Compound	System	Functional	Remark	Result
(2×1)-reconstructed Si0.5Ge0.5(100) surface with each dimer atom capped by a single H	band of the C-C stretch of CH3 bonded to C (mixed with the N-C stretch of CH2 bonded to C and N; the lower in wavenumber of 2 such; 2 modes per cell) at the reacting site after the step Si-H* + Hf(NEtMe)4 → Si-Hf(NEtMe)3* + HNEtMe, cell area 1.2 nm²	r2SCAN+rVV10	not checked against measurements; one random arrangement of the alloy; the product may have lower forms	integrated IR absorption intensity per cell, polarised along the surface normal 5.2 km/mol
hydroxylated monoclinic HfO2(-111), with 2.3 terminal OH and 2.3 bridging OH per nm²	reaction O-Ta(NMe2)4* + H2O → O-Ta(NMe2)3(OH)* + HNMe2 (co-reactant's ligand exchange; following O-H* + Ta(NMe2)5 → O-Ta(NMe2)4* + HNMe2; the grafted Ta is bonded to one O and one OH of the surface), 1.31 nm² cell	r2SCAN+rVV10	this method missed its lab check on barriers; a barrierless path may exist; the barrier may be largely the molecule's release from another site	transition-state energy relative to the adsorbed state 1.24 eV; ΔE‡ measured from the infinitely separated reactants 0.15 eV; reverse activation barrier measured from the adsorbed final state 0.58 eV
α-GaN	manganese replacing gallium complexed with the nitrogen vacancy (Mn_{Ga}–V_{N}), 0 charge state, S = 5/2, symmetry close to Cs	DD-PBE0 on HSE06 geometries	-	total spin population on the Ga atoms 0.16 electrons; total spin population on the Mn atoms 4.53 electrons; total spin population on the N atoms 0.32 electrons
gaseous cyclohexene	C atom (bonded to 2 H and 2 C; C-C 1.53 Å; one of 2 alike), isolated molecule	CCSD(T) with a fixed core hole on r2SCAN+rVV10 geometries	-	C 1s binding energy shift relative to C bonded to 4 H in gas-phase CH4 -0.42 eV
an α-In2Se3-type monolayer of GaInS3 (S-Ga-S-In-S from the bottom)	the polar form is the one with its fourfold metal below, in the reversed form with its fourfold metal above, on the polar form's lattice	PBEsol with spin-orbit coupling	not checked against measurements	VBM with respect to the top-side vacuum level (at 0.40 of the way from Γ to M) -5.697 eV; E_CBM(Γ) − E_vac (top side) -4.114 eV
H2O* → OH* + H* on O-precovered, Si-terminated tetragonal WSi2(112) (14.5 O/nm²)	surface cell area 1.24 nm²	optB88-vdW//rev-vdW-DF2	the same calculation in rev-vdW-DF2 missed its lab check on clean surfaces' barriers; the layer has a lower arrangement that the search missed; the surface itself rearranges; the layer rearranges into a higher form than its reference, and a lower one may exist; may include a further rebuilding of the surface; only an estimate, as no saddle converged	ΔΔE_TS (covered − clean, each vs. gas phase) 0.31 eV
a 3-atom Re cluster on Si(111), with one CH3 on each top Si atom	unreacted with the surface	rev-vdW-DF2	the same calculation in r2SCAN+rVV10 missed its lab check; rests on an intact structure that is metastable against reacting with the surface; the flat form may be barely stable, or a saddle	relative energy of the upright or heaped isomer with respect to the flat-lying isomer -0.50 eV
post-reactive complex for WCl5 + Ga(CH3)3 → W(CH3)Cl4 + Ga(CH3)2Cl (ligand exchange, gas phase)	S = 1/2	PW6B95-D3(BJ)//ωB97X-D3(BJ)	not checked against measurements; strong spin-orbit coupling is left out	H_rel (298 K, separated reactants as zero) -127.7 kJ/mol
the reaction SiCl2CH3* → SiClCH3* + Cl* on Mo/Si-terminated tetragonal MoSi2(110)	-	harmonic transition-state theory on rev-vdW-DF2	this method missed its lab check on barriers	log10 k_fwd (s⁻¹) at 200 °C 12.2; log10 k_fwd (s⁻¹) at 300 °C 12.3; log10 k_fwd (s⁻¹) at 400 °C 12.5; log10 of the reverse reaction rate per site in s⁻¹ at unit coverages and 300 °C 10.1
Ge(100)-(2×1), with one H on each dimer atom	etch step (*Ge)2GeI2 → the surface without it + GeI2(g) (GeI2 leaving; once the site has reacted with 1 HI), 1.28 nm² cell	HSE06-D3(BJ)//r2SCAN+rVV10	not checked against measurements	reaction energy to the pre-desorption adsorbed state 1.73 eV
amorphous indium gallium oxide with an atomic In:Ga ratio of 1:1	O atom (bonded to 1 In and 2 Ga; 3.53 Å from the defect) at interstitial H (charge -1; as a hydroxyl; nearest metals Ga at 2.3 Å, Ga at 2.5 Å, In at 2.5 Å, In at 3.2 Å and In at 3.2 Å)	LAK on r2SCAN geometries	such values missed their lab check; a learned potential made the glass; metals trap two of the electrons, and in HSE06 such forms are almost never as stable as charge +1; includes a lasting rearrangement of the glass; the sign means little, as η is near 1	¹⁷O quadrupole coupling constant (C_Q) 5.55 MHz
Ruddlesden-Popper phase Ca4Hf3O10	pseudomorphic (001) layer, equibiaxial strain +2%, crystal symmetry P21/c	r2SCAN+rVV10	not checked against measurements; the Ruddlesden-Popper cell can't hold tilts that may lower it	deformation energy vs. the unstressed lattice 207.1 meV per formula unit; average in-plane stress (tensile positive) 6.0 GPa